DFT results

When H interstitial adjacent to the As-terminated GaAs(001)/Al2O3 interface (1.0 Å into the GaAs from interface 2, the lower As-terminated (001) face of GaAs against Al2O3, bonded to 1 As at charge +1, bonded to 1 As at charge -1) is calculated with HISS (remark: one site in one model; a metastable level in HSE06; the same calculation in HSE06 missed its lab check), the transition level above valence band of GaAs (+1/0) is 1.30 eV and the transition level above valence band of GaAs (0/-1) is 0.82 eV.